Calculated properties

GeHf$_{3}$O$_{8}$ in I-42m / G0W0 from r2SCAN / calculated least direct gap by G0W0, before the exciton: 7.15 eV
SSc$_{6}$Se$_{2}$ in P2$_{1}$/c / PBEsol / phonon-limited resistivity at 300 K along the best direction: 131.66 μΩ cm / ratio of the highest to the lowest resistivity by direction: 1.44 / phonon-limited resistivity at 77 K by Ziman's formula: 25.20 μΩ cm / rise of the phonon-limited resistivity with temperature at 300 K: 0.362 % per K / Drude lifetime of the electrons at 300 K: 10.5 fs / plasma energy in PBEsol: 1.75 eV
C$_{3}$Te$_{2}$Y$_{6}$ in C2/m, wavelength: 1550, thickness: 10 / r2SCAN, for the best-conducting or the mean polarisation (remark: above a zero of ε1 at 0.94 eV that is too damped to count) / energy of the lowest plasmon for the best-conducting or the mean polarisation: 15.54 eV
IrNi$_{3}$Y$_{2}$(10-17) in R-3m, spin-paired calculation / PBEsol / surface energy: 1.89 J/m²